DFT results

AlF3 [Cmmm, no. 65], compare: structure; PBE against the same structure; ΔE_PBE relative to the trial's reported lower-energy structure 31 meV atom⁻¹
ScTiNi2 [Fm-3m, no. 225]; r²SCAN; formation energy per atom -0.36 eV per atom
K2CuAuCl6 [C2/m]; r²SCAN+rVV10; formation energy per atom -1.27 eV per atom
Ce2MgNi2 [P4/mbm, no. 127]; r²SCAN; crystal density 6.88 g/cc; ΔE vs. competing phases 64 meV atom⁻¹; E_coh per atom 4.04 eV per atom; N(EF) 1.28 per eV per atom